Simulation summary

Within r²SCAN, Zr2Rh (I4/mcm) (r2SCAN structure) (remark: the lattice has imaginary phonons at 295 K in one or more functionals) is found to have a specific Sharvin conductance, (001) plane of 0.616 ×10¹⁵ S/m², a specific Sharvin conductance, (100) plane of 0.707 ×10¹⁵ S/m², a specific Sharvin conductance, (110) plane of 0.698 ×10¹⁵ S/m², a specific Sharvin conductance, (101) plane of 0.681 ×10¹⁵ S/m² and a specific Sharvin conductance, (111) plane of 0.699 ×10¹⁵ S/m².
HfGe2 (Cmcm) (r2SCAN structure, axes c < a < b) was studied in LAK, where its specific Sharvin conductance, (001) plane equals 0.429 ×10¹⁵ S/m², its specific Sharvin conductance, (100) plane equals 0.388 ×10¹⁵ S/m², its specific Sharvin conductance, (010) plane equals 0.209 ×10¹⁵ S/m², its specific Sharvin conductance, (110) plane equals 0.382 ×10¹⁵ S/m², its specific Sharvin conductance, (101) plane equals 0.393 ×10¹⁵ S/m² and its specific Sharvin conductance, (011) plane equals 0.421 ×10¹⁵ S/m².
C14 LaOs$_2$ (at the r2SCAN equilibrium geometry) was studied in PBEsol, where its specific Sharvin conductance, (0001) plane equals 0.561 ×10¹⁵ S/m², its specific Sharvin conductance, (10$\bar{1}$0) plane equals 0.612 ×10¹⁵ S/m², its specific Sharvin conductance, (11$\bar{2}$0) plane equals 0.620 ×10¹⁵ S/m² and its specific Sharvin conductance, (10$\bar{1}$1) plane equals 0.641 ×10¹⁵ S/m².
B2 MgTl (Pm-3m) (r2SCAN structure) was studied in HSE06, where its specific Sharvin conductance, (001) plane equals 0.803 ×10¹⁵ S/m², its specific Sharvin conductance, (110) plane equals 0.884 ×10¹⁵ S/m² and its specific Sharvin conductance, (111) plane equals 0.927 ×10¹⁵ S/m².
orthorhombic Ge$_3$NiY (Cmmm, #65) (r²SCAN meta-GGA geometry, axes labelled b, c, a from longest to shortest) was studied in HSE06, where its specific Sharvin conductance, (111) plane equals 0.394 ×10¹⁵ S/m².
Within LAK, Ba2Cd3Bi4 (Cmce) (r2SCAN structure, axes a < c < b) (remark: without dispersion, so weakly bound layers or chains may lie too far apart) is found to have a specific Sharvin conductance, (111) plane of 0.245 ×10¹⁵ S/m².
Within LAK, orthorhombic LuPd$_2$Si (Pnma, #62) (r2SCAN-relaxed structure, c < b < a) is found to have a specific Sharvin conductance, (111) plane of 0.255 ×10¹⁵ S/m².
Within LAK, Heusler Cu$_2$InSc (remark: not checked against measurements) is found to have a specific Sharvin conductance, (001) plane of 0.513 ×10¹⁵ S/m², a specific Sharvin conductance, (110) plane of 0.527 ×10¹⁵ S/m², a specific Sharvin conductance, (111) plane of 0.562 ×10¹⁵ S/m² and an average Sharvin conductance per unit area over all plane orientations of 0.537 ×10¹⁵ S/m².
AuCd-type MoPt (crystal structure from r2SCAN, cell edges b, a, c in order of increasing length) was studied in r²SCAN, where its specific Sharvin conductance, (111) plane equals 0.851 ×10¹⁵ S/m².
Within LAK, Pt5HgP (P4/mmm) (r2SCAN structure) is found to have a specific Sharvin conductance, (001) plane of 0.412 ×10¹⁵ S/m², a specific Sharvin conductance, (100) plane of 0.480 ×10¹⁵ S/m², a specific Sharvin conductance, (110) plane of 0.472 ×10¹⁵ S/m², a specific Sharvin conductance, (101) plane of 0.478 ×10¹⁵ S/m² and a specific Sharvin conductance, (111) plane of 0.478 ×10¹⁵ S/m².
hexagonal Cd$_3$Sc (P6$_3$/mmc, #194) (at the r2SCAN equilibrium geometry) was studied in PBEsol, where its specific Sharvin conductance, (0001) plane equals 0.543 ×10¹⁵ S/m², its specific Sharvin conductance, (10$\bar{1}$0) plane equals 0.514 ×10¹⁵ S/m², its specific Sharvin conductance, (11$\bar{2}$0) plane equals 0.524 ×10¹⁵ S/m² and its specific Sharvin conductance, (10$\bar{1}$1) plane equals 0.544 ×10¹⁵ S/m².
Within PBEsol, Ni3C (R-3c) (r2SCAN structure) is found to have a specific Sharvin conductance, (0001) plane of 0.749 ×10¹⁵ S/m², a specific Sharvin conductance, (10$\bar{1}$0) plane of 0.670 ×10¹⁵ S/m², a specific Sharvin conductance, (11$\bar{2}$0) plane of 0.667 ×10¹⁵ S/m² and a specific Sharvin conductance, (10$\bar{1}$1) plane of 0.702 ×10¹⁵ S/m².
Within HSE06, hexagonal PbRh (P6/mmm, #191) (remark: not checked against measurements; the lattice has imaginary phonons at 295 K in one or more functionals) is found to have a specific Sharvin conductance, (0001) plane of 0.815 ×10¹⁵ S/m², a specific Sharvin conductance, (10$\bar{1}$0) plane of 0.229 ×10¹⁵ S/m², a specific Sharvin conductance, (11$\bar{2}$0) plane of 0.233 ×10¹⁵ S/m², a specific Sharvin conductance, (10$\bar{1}$1) plane of 0.617 ×10¹⁵ S/m² and an average Sharvin conductance per unit area over all plane orientations of 0.465 ×10¹⁵ S/m².
hexagonal AlLuPd (P$\bar{6}$2m, #189) was studied in r²SCAN (remark: not checked against measurements; the lattice has imaginary phonons at 295 K in one or more functionals), where its specific Sharvin conductance, (0001) plane equals 0.741 ×10¹⁵ S/m², its specific Sharvin conductance, (10$\bar{1}$0) plane equals 0.436 ×10¹⁵ S/m², its specific Sharvin conductance, (11$\bar{2}$0) plane equals 0.443 ×10¹⁵ S/m², its specific Sharvin conductance, (10$\bar{1}$1) plane equals 0.737 ×10¹⁵ S/m² and its average Sharvin conductance per unit area over all plane orientations equals 0.606 ×10¹⁵ S/m².
beta-MgPd$_3$ (Pm$\bar{3}$m, #221) (at the r2SCAN equilibrium geometry) was studied in r²SCAN, where its specific Sharvin conductance, (001) plane equals 0.875 ×10¹⁵ S/m², its specific Sharvin conductance, (110) plane equals 0.922 ×10¹⁵ S/m² and its specific Sharvin conductance, (111) plane equals 0.929 ×10¹⁵ S/m².
Sr4Bi3 (I-43d) (r2SCAN structure) was studied in HSE06 (remark: without dispersion, so weakly bound layers or chains may lie too far apart), where its specific Sharvin conductance, (001) plane equals 0.187 ×10¹⁵ S/m², its specific Sharvin conductance, (110) plane equals 0.182 ×10¹⁵ S/m² and its specific Sharvin conductance, (111) plane equals 0.181 ×10¹⁵ S/m².
Within r²SCAN, orthorhombic CaIn$_4$Ni (Cmcm, #63) (r²SCAN meta-GGA geometry, axes labelled b, c, a from longest to shortest) is found to have a specific Sharvin conductance, (111) plane of 0.520 ×10¹⁵ S/m².
hexagonal MgTlY (P$\bar{6}$2m, #189) (at the r2SCAN equilibrium geometry) was studied in LAK, where its specific Sharvin conductance, (0001) plane equals 0.101 ×10¹⁵ S/m², its specific Sharvin conductance, (10$\bar{1}$0) plane equals 0.0501 ×10¹⁵ S/m², its specific Sharvin conductance, (11$\bar{2}$0) plane equals 0.0490 ×10¹⁵ S/m² and its specific Sharvin conductance, (10$\bar{1}$1) plane equals 0.0897 ×10¹⁵ S/m².
Within r²SCAN, NiAs-type platinum monobismuthide (P6$_3$/mmc, #194) (at the r2SCAN equilibrium geometry) is found to have a specific Sharvin conductance, (0001) plane of 0.692 ×10¹⁵ S/m², a specific Sharvin conductance, (10$\bar{1}$0) plane of 0.800 ×10¹⁵ S/m², a specific Sharvin conductance, (11$\bar{2}$0) plane of 0.814 ×10¹⁵ S/m² and a specific Sharvin conductance, (10$\bar{1}$1) plane of 0.761 ×10¹⁵ S/m².
Within r2SCAN + SOC, tetragonal In$_2$NSr$_4$ (I4$_1$/amd, #141) (at the r2SCAN equilibrium geometry) is found to have a specific Sharvin conductance, (001) plane of 0.0461 ×10¹⁵ S/m², a specific Sharvin conductance, (100) plane of 0.209 ×10¹⁵ S/m², a specific Sharvin conductance, (110) plane of 0.215 ×10¹⁵ S/m², a specific Sharvin conductance, (101) plane of 0.207 ×10¹⁵ S/m² and a specific Sharvin conductance, (111) plane of 0.214 ×10¹⁵ S/m².
L12 ZrIr3 (Pm-3m) (r2SCAN structure) was studied in HSE06, where its specific Sharvin conductance, (001) plane equals 0.796 ×10¹⁵ S/m², its specific Sharvin conductance, (110) plane equals 0.784 ×10¹⁵ S/m² and its specific Sharvin conductance, (111) plane equals 0.808 ×10¹⁵ S/m².
YNiIn2 (Cmcm) (r2SCAN structure, axes a < c < b) was studied in r²SCAN, where its specific Sharvin conductance, (001) plane equals 0.316 ×10¹⁵ S/m², its specific Sharvin conductance, (100) plane equals 0.462 ×10¹⁵ S/m², its specific Sharvin conductance, (010) plane equals 0.322 ×10¹⁵ S/m², its specific Sharvin conductance, (110) plane equals 0.451 ×10¹⁵ S/m², its specific Sharvin conductance, (101) plane equals 0.433 ×10¹⁵ S/m² and its specific Sharvin conductance, (011) plane equals 0.350 ×10¹⁵ S/m².
orthorhombic Pt$_3$Ta (Pmmn, #59) (r²SCAN meta-GGA geometry, axes labelled b, c, a from longest to shortest) was studied in r2SCAN + SOC, where its specific Sharvin conductance, (111) plane equals 0.407 ×10¹⁵ S/m².
orthorhombic LaPt (Cmcm, #63) was studied in PBEsol (remark: not checked against measurements), where its specific Sharvin conductance, (111) plane equals 0.735 ×10¹⁵ S/m² and its average Sharvin conductance per unit area over all plane orientations equals 0.683 ×10¹⁵ S/m².
Within PBEsol, Mg2Ir5SiB2 (P4/mbm) (r2SCAN structure) is found to have a specific Sharvin conductance, (001) plane of 0.369 ×10¹⁵ S/m², a specific Sharvin conductance, (100) plane of 0.227 ×10¹⁵ S/m², a specific Sharvin conductance, (110) plane of 0.219 ×10¹⁵ S/m², a specific Sharvin conductance, (101) plane of 0.360 ×10¹⁵ S/m² and a specific Sharvin conductance, (111) plane of 0.353 ×10¹⁵ S/m².
orthorhombic In$_9$Ni$_4$Y$_{11}$ (Cmmm, #65) (at the r2SCAN equilibrium geometry, lattice constants ordered c < a < b) was studied in LAK, where its specific Sharvin conductance, (001) plane equals 0.397 ×10¹⁵ S/m², its specific Sharvin conductance, (100) plane equals 0.184 ×10¹⁵ S/m², its specific Sharvin conductance, (010) plane equals 0.151 ×10¹⁵ S/m², its specific Sharvin conductance, (110) plane equals 0.180 ×10¹⁵ S/m², its specific Sharvin conductance, (101) plane equals 0.391 ×10¹⁵ S/m² and its specific Sharvin conductance, (011) plane equals 0.394 ×10¹⁵ S/m².
delta-AuSn (at the r2SCAN equilibrium geometry) was studied in HSE06, where its specific Sharvin conductance, (0001) plane equals 0.678 ×10¹⁵ S/m², its specific Sharvin conductance, (10$\bar{1}$0) plane equals 0.706 ×10¹⁵ S/m², its specific Sharvin conductance, (11$\bar{2}$0) plane equals 0.720 ×10¹⁵ S/m² and its specific Sharvin conductance, (10$\bar{1}$1) plane equals 0.679 ×10¹⁵ S/m².
Within r²SCAN, B32 GaLi (at the r2SCAN equilibrium geometry) is found to have a specific Sharvin conductance, (001) plane of 0.0953 ×10¹⁵ S/m², a specific Sharvin conductance, (110) plane of 0.0947 ×10¹⁵ S/m² and a specific Sharvin conductance, (111) plane of 0.0934 ×10¹⁵ S/m².
Lu2Ni12P7 (P-6) (r2SCAN structure) was studied in PBEsol, where its specific Sharvin conductance, (0001) plane equals 0.413 ×10¹⁵ S/m², its specific Sharvin conductance, (10$\bar{1}$0) plane equals 0.162 ×10¹⁵ S/m², its specific Sharvin conductance, (11$\bar{2}$0) plane equals 0.163 ×10¹⁵ S/m² and its specific Sharvin conductance, (10$\bar{1}$1) plane equals 0.381 ×10¹⁵ S/m².
Within RPBE, WAlB (Cmcm) (remark: not checked against measurements) is found to have a specific Sharvin conductance, (111) plane of 0.379 ×10¹⁵ S/m² and an average Sharvin conductance per unit area over all plane orientations of 0.330 ×10¹⁵ S/m².
Within LAK, SrIn4 (I4/mmm) (r2SCAN structure) is found to have a specific Sharvin conductance, (001) plane of 0.147 ×10¹⁵ S/m², a specific Sharvin conductance, (100) plane of 0.321 ×10¹⁵ S/m², a specific Sharvin conductance, (110) plane of 0.306 ×10¹⁵ S/m², a specific Sharvin conductance, (101) plane of 0.301 ×10¹⁵ S/m² and a specific Sharvin conductance, (111) plane of 0.296 ×10¹⁵ S/m².
orthorhombic Cs$_2$Cu$_5$Se$_4$ (Cmcm, #63) (r²SCAN meta-GGA geometry, axes labelled b, c, a from longest to shortest) was studied in HSE06, where its specific Sharvin conductance, (001) plane equals 0.0304 ×10¹⁵ S/m², its specific Sharvin conductance, (100) plane equals 0.245 ×10¹⁵ S/m², its specific Sharvin conductance, (010) plane equals 0.0124 ×10¹⁵ S/m², its specific Sharvin conductance, (110) plane equals 0.241 ×10¹⁵ S/m², its specific Sharvin conductance, (101) plane equals 0.236 ×10¹⁵ S/m² and its specific Sharvin conductance, (011) plane equals 0.0267 ×10¹⁵ S/m².